Calculated properties

[PBEsol+D3] tetragonal BSi2Sb (space group I-42d, tetragonal): density of states within about 0.2 eV of the Fermi level = 0.078 states/eV per atom
[MACE-MPA-0 (machine-learned potential)] trigonal CoCu2Sn2 (space group P3m1, trigonal), pressure: 16 GPa: volume = 14.9 Å³/atom
[HSE06] tetragonal Li6S2Se (space group I4/mmm, tetragonal), (001) plane strained biaxially by -0.75%: calculated band gap = 4.05 eV
[HSE06] tetragonal MoIrPt8 (space group P4/m, tetragonal): calculated band gap = 0.00 eV
[PBEsol] trigonal Ga2Al2P3Sb (space group P3m1, trigonal): lowest optical phonon at the zone centre (negative if imaginary) = 44.48 cm⁻¹, mean lattice thermal conductivity at 300 K = 21.68 W/(m K), lattice thermal conductivity across the c axis at 300 K = 27.20 W/(m K), lattice thermal conductivity along the c axis at 300 K = 10.65 W/(m K), mean lattice thermal conductivity at 300 K with a single isotope of each element = 22.04 W/(m K)
[PBEsol] tetragonal magnesium telluride (space group P42/mnm, tetragonal): lowest optical phonon at the zone centre (negative if imaginary) = 12.73 cm⁻¹, mean electronic relative permittivity = 5.341, long-wavelength refractive index (mean over directions) = 2.311, birefringence (extraordinary less ordinary index) = -0.002
[HSE06] monoclinic Na2AgAuF4 (space group Pm, monoclinic) (remark: doubtful: it includes the strain energy of another functional's geometry): energy of formation = -1.74 eV/atom
[PET-OMAD-S (machine-learned potential)] Nb5Hf (space group C2/m), on the lattice of Nb5V: lowest optical phonon at the zone centre (negative if imaginary) = 98.68 cm⁻¹
[MACE-MPA-0 (machine-learned potential)] tetragonal Ti4RuCu3 (space group P4mm, tetragonal): lowest optical phonon at the zone centre (negative if imaginary) = 56.26 cm⁻¹
[HSE06] KNa2Au3P2 (space group R-3m), +1.5% shear strain between [1-100] and [0001]: lowest optical phonon at the zone centre (negative if imaginary) = 31.76 cm⁻¹
[PET-MAD-S 1.6+D3(BJ) (machine-learned potential)] monoclinic Sc4Se3STe2 (space group C2, monoclinic): volume = 26.0 Å³/atom
[r2SCAN] monoclinic HgTl2PbBr4 (space group C2/m, monoclinic): volume = 34.5 Å³/atom
[LDA] hexagonal calcium oxide (space group P63/mmc, hexagonal): lowest optical phonon at the zone centre (negative if imaginary) = 203.1 cm⁻¹
[MACE-MPA-0 (machine-learned potential)] cubic V3Al (space group Pm-3n, cubic), -0.75% [110] uniaxial strain: energy relative to the unstrained cell = 0.005 meV/atom, uniaxial stress, positive in tension = -0.272 GPa
[r2SCAN] rock-salt MgSe (space group Fm-3m): volume = 20.5 Å³/atom
[MACE-MPA-0 (machine-learned potential)] monoclinic Al2In2PAsSb2 (space group Cm, monoclinic), -1.5% [100] uniaxial strain: energy relative to the unstrained cell = 1.526 meV/atom, uniaxial stress, positive in tension = -1.150 GPa